DFT results

crystal & symmetry & functional & result \\
\hline
fluorite-type RaF$_2$ & - & r2SCAN & net magnetic moment μ 0.00 μB per atom \\
TiMoB$_4$ & P6/mmm & PBEsol & atomic volume 8.5 Å³ per atom \\
bulk Janus 2H-MoSeS & - & r2SCAN & net magnetic moment μ 0.00 μB per atom \\
NaPb6S7 & R-3 & r2SCAN & atomic volume 25.7 Å³ per atom \\
Hf$_2$Ge & I4/mcm & phonons alone in PBEsol, at 300 K & 300 K mean free path of conduction electrons 9.1 nm \\
ZrOSe & P2$_1$3 & r2SCAN with independent particles and HSE06's gap, at long wavelengths & independent-particle birefringence Δn in the long-wavelength limit 0.000; independent-particle refractive index in the long-wavelength limit 2.76 \\
Ba$_2$NH & R$\bar{3}$m & r2SCAN+rVV10 & shear modulus 21.6 GPa; Young's modulus 54.2 GPa \\
SnSb2Te3I2 & R-3m & HSE06 & calculated smallest direct band-gap energy E$_g$,dir 0.95 eV \\
BaZnPb$_3$ & Pm$\bar{3}$m & r2SCAN, for the best-conducting or the mean polarisation & lowest plasmon excitation energy (polarization-averaged or polarized along the best-conducting direction) 8.63 eV \\
TiZnAl2 & P4/mmm & r2SCAN & r2SCAN electron-phonon resistivity at 300 K in the lowest-resistivity direction 5.95 μΩ·cm; resistivity anisotropy ρ$_{max}$/ρ$_{min}$ (r2SCAN) 1.2; ρ$_{ph}$(77 K) from Ziman's formula with r2SCAN 0.52 μΩ·cm; phonon-limited temperature coefficient of resistivity α (r2SCAN, 300 K) 0.41 % per K; Drude mean free time of electrons at 300 K from the r2SCAN functional 27.5 fs; plasma energy ħω_p (r2SCAN) 5.15 eV \\
SrCdBi$_2$ & I4/mmm & r2SCAN+rVV10, from the optical spectrum & plasma frequency ω$_p$ of the free electrons 4.30 eV \\
Ra$_2$SrF$_6$ & Immm & HSE06 & calculated smallest direct band-gap energy E$_g$,dir 8.01 eV; calculated density 6.05 g/cc; E$_{compound}$ − E$_{competing}$ phases 23 meV atom⁻¹ \\